Calculated properties

| Formula | Space group | System | Theory | Result | experiment |
|---|---|---|---|---|---|
| G-phase Ni$_{16}$Mn$_{6}$Si$_{7}$ | - | - | DFT (r2SCAN) | theoretical density 7.22 g/cm^3; signed distance to the hull of all other phases (positive above) -41 meV atom⁻¹; crystal binding energy relative to isolated atoms 4.88 eV per atom; density of states at the Fermi level 0.56 per eV per atom | - |
| TaInBa$_{4}$O$_{8}$ | Cmmm, orthorhombic | - | DFT (r2SCAN) | theoretical density 6.96 g/cm^3; signed distance to the hull of all other phases (positive above) -33 meV atom⁻¹; crystal binding energy relative to isolated atoms 5.88 eV per atom | - |
| rhombohedral CuLaO$_{3}$ | - | - | r2SCAN+rVV10 | theoretical density 7.32 g/cm^3; signed distance to the hull of all other phases (positive above) -49 meV atom⁻¹; crystal binding energy relative to isolated atoms 5.72 eV per atom | - |
| V$_{2}$HfO$_{6}$ | Pbcn, orthorhombic | - | r2SCAN+U | theoretical density 6.81 g/cm^3; signed distance to the hull of all other phases (positive above) 18 meV atom⁻¹ | - |
| PaRu2Al | P4/mmm | - | DFT (r2SCAN) | theoretical density 11.43 g/cm^3; signed distance to the hull of all other phases (positive above) 2 meV atom⁻¹; crystal binding energy relative to isolated atoms 6.33 eV per atom; density of states at the Fermi level 0.27 per eV per atom | - |
| ZnSr$_{3}$Se$_{4}$ | P-43m, cubic | - | r2SCAN+rVV10 | theoretical density 3.76 g/cm^3; signed distance to the hull of all other phases (positive above) 371 meV atom⁻¹; crystal binding energy relative to isolated atoms 3.92 eV per atom | - |
| MnNi$_{2}$Ge | I4/mmm, tetragonal | - | DFT (r2SCAN) | theoretical density 8.43 g/cm^3; signed distance to the hull of all other phases (positive above) 18 meV atom⁻¹; crystal binding energy relative to isolated atoms 4.40 eV per atom; density of states at the Fermi level 0.38 per eV per atom | - |
| GaNb$_{3}$ | P4$_{2}$/n, tetragonal | - | r2SCAN+rVV10 | theoretical density 8.29 g/cm^3; signed distance to the hull of all other phases (positive above) 86 meV atom⁻¹; crystal binding energy relative to isolated atoms 6.04 eV per atom; density of states at the Fermi level 0.83 per eV per atom | - |
| RhMg$_{2}$Ce | Cmcm, orthorhombic | - | DFT (r2SCAN) | theoretical density 5.42 g/cm^3; signed distance to the hull of all other phases (positive above) 14 meV atom⁻¹; crystal binding energy relative to isolated atoms 3.65 eV per atom; density of states at the Fermi level 0.95 per eV per atom | - |
| Zn$_{3}$Ag$_{2}$F$_{8}$ | C2/m, monoclinic | - | DFT (r2SCAN) | theoretical density 5.20 g/cm^3; signed distance to the hull of all other phases (positive above) 57 meV atom⁻¹; crystal binding energy relative to isolated atoms 3.42 eV per atom | - |
| CrCa$_{15}$Sr$_{8}$Sb$_{16}$ | Cm, monoclinic | - | HSEsol | theoretical density 3.92 g/cm^3; signed distance to the hull of all other phases (positive above) 33 meV atom⁻¹ | - |
| Li4Rh8SbTe3 | Pm-3m | - | r2SCAN+rVV10 | theoretical density 9.68 g/cm^3; signed distance to the hull of all other phases (positive above) 128 meV atom⁻¹; crystal binding energy relative to isolated atoms 4.40 eV per atom; density of states at the Fermi level 0.47 per eV per atom | - |
| Al$_{3}$NiSc$_{3}$Si$_{2}$ | P-62m, hexagonal | - | DFT (r2SCAN) | theoretical density 3.71 g/cm^3; signed distance to the hull of all other phases (positive above) -44 meV atom⁻¹; crystal binding energy relative to isolated atoms 4.86 eV per atom; density of states at the Fermi level 0.40 per eV per atom | - |
| BaAs2 | Pc | - | r2SCAN+rVV10 | theoretical density 5.40 g/cm^3; signed distance to the hull of all other phases (positive above) -3 meV atom⁻¹; crystal binding energy relative to isolated atoms 3.77 eV per atom | - |
| IrHf$_{2}$N$_{2}$ | I4/mmm, tetragonal | - | DFT (r2SCAN) | theoretical density 15.55 g/cm^3; signed distance to the hull of all other phases (positive above) 47 meV atom⁻¹; crystal binding energy relative to isolated atoms 7.45 eV per atom; density of states at the Fermi level 0.29 per eV per atom | - |
| Ta$_{16}$FeZn$_{7}$N$_{32}$ | P1, triclinic | - | DFT (r2SCAN) | theoretical density 9.59 g/cm^3; signed distance to the hull of all other phases (positive above) 35 meV atom⁻¹; crystal binding energy relative to isolated atoms 6.26 eV per atom | - |
| Mo$_{7}$OsS$_{16}$ | Amm2, orthorhombic | - | r2SCAN+rVV10 | theoretical density 5.25 g/cm^3; signed distance to the hull of all other phases (positive above) 80 meV atom⁻¹; crystal binding energy relative to isolated atoms 5.01 eV per atom | - |
| ScAsS | P4/nmm, tetragonal | - | DFT (r2SCAN) | theoretical density 4.62 g/cm^3; signed distance to the hull of all other phases (positive above) 59 meV atom⁻¹; crystal binding energy relative to isolated atoms 4.80 eV per atom; density of states at the Fermi level 0.08 per eV per atom | - |
| V2GaC | P63/mmc | - | DFT (r2SCAN) | theoretical density 6.48 g/cm^3; signed distance to the hull of all other phases (positive above) -59 meV atom⁻¹; crystal binding energy relative to isolated atoms 5.54 eV per atom; density of states at the Fermi level 0.58 per eV per atom | density = 6.39 g/cm³ (theoretical density from lattice parameters) |
| Co$_{2}$LaGeN | Cmcm, orthorhombic | - | DFT (r2SCAN) | theoretical density 7.69 g/cm^3; signed distance to the hull of all other phases (positive above) 57 meV atom⁻¹; crystal binding energy relative to isolated atoms 5.03 eV per atom; density of states at the Fermi level 0.50 per eV per atom | - |
| Sn$_{2}$Ir$_{2}$Si | P6$_{3}$/mmc, hexagonal | - | DFT (r2SCAN) | theoretical density 11.28 g/cm^3; crystal binding energy relative to isolated atoms 5.25 eV per atom; density of states at the Fermi level 0.335 per eV per atom | - |
| SnZn$_{10}$Rh$_{18}$B$_{8}$ | Amm2, orthorhombic | nonmagnetic calculation | DFT (r2SCAN) | theoretical density 9.87 g/cm^3; crystal binding energy relative to isolated atoms 4.94 eV per atom; density of states at the Fermi level 0.26 per eV per atom | - |
| SrHgGe | P63mc | - | DFT (r2SCAN) | theoretical density 7.38 g/cm^3; signed distance to the hull of all other phases (positive above) -26 meV atom⁻¹; crystal binding energy relative to isolated atoms 2.64 eV per atom; density of states at the Fermi level 0.08 per eV per atom | - |
| ReTa$_{2}$B$_{2}$ | P4/mbm, tetragonal | - | DFT (r2SCAN) | theoretical density 15.89 g/cm^3; signed distance to the hull of all other phases (positive above) -37 meV atom⁻¹; crystal binding energy relative to isolated atoms 7.94 eV per atom; density of states at the Fermi level 0.30 per eV per atom | - |
| olivine-type Mg$_{2}$GeSe$_{4}$ | - | - | DFT (r2SCAN) | theoretical density 4.32 g/cm^3; signed distance to the hull of all other phases (positive above) -15 meV atom⁻¹; crystal binding energy relative to isolated atoms 3.48 eV per atom | - |
| GaCdAgTe$_{3}$ | I-42d, tetragonal | - | r2SCAN+rVV10 | theoretical density 5.90 g/cm^3; signed distance to the hull of all other phases (positive above) 10 meV atom⁻¹; crystal binding energy relative to isolated atoms 2.87 eV per atom | - |
| Zn$_{3}$RuSc$_{2}$ | R-3m, rhombohedral | - | DFT (r2SCAN) | theoretical density 6.63 g/cm^3; signed distance to the hull of all other phases (positive above) 6 meV atom⁻¹; crystal binding energy relative to isolated atoms 3.59 eV per atom; density of states at the Fermi level 0.56 per eV per atom | - |
| GaMg$_{2}$LiTe$_{4}$ | I-42m, tetragonal | - | r2SCAN+rVV10 | theoretical density 4.18 g/cm^3; signed distance to the hull of all other phases (positive above) 10 meV atom⁻¹; crystal binding energy relative to isolated atoms 3.15 eV per atom | - |
| Ba3HfSn12O16 | Pm | - | DFT (r2SCAN) | theoretical density 5.98 g/cm^3; signed distance to the hull of all other phases (positive above) 216 meV atom⁻¹; crystal binding energy relative to isolated atoms 4.78 eV per atom | - |
| SrBi5O9 | P1 | - | r2SCAN+rVV10 | theoretical density 8.33 g/cm^3; signed distance to the hull of all other phases (positive above) 95 meV atom⁻¹; crystal binding energy relative to isolated atoms 4.18 eV per atom | - |
| In7Ga24VN32 | P-43m | - | r2SCANh | theoretical density 6.35 g/cm^3; signed distance to the hull of all other phases (positive above) 67 meV atom⁻¹ | - |
| Sr$_{8}$Cr$_{7}$O$_{32}$Se | P1, triclinic | - | DFT (r2SCAN) | theoretical density 3.99 g/cm^3; signed distance to the hull of all other phases (positive above) 0 meV atom⁻¹; crystal binding energy relative to isolated atoms 5.22 eV per atom | - |